| Compound | Case | Theory | Mixing enthalpy ΔH_mix with respect to AlTe and AlSe in the same 2D structure [meV atom⁻¹] |
|---|---|---|---|
| ordered AlTe₀.₅Se₀.₅ | two-dimensional structure | PET-MAD-S 1.6 (machine-learned potential) | 15.39 |
| Al₆TeSe₅ | two-dimensional structure | r2SCAN | 7.062 |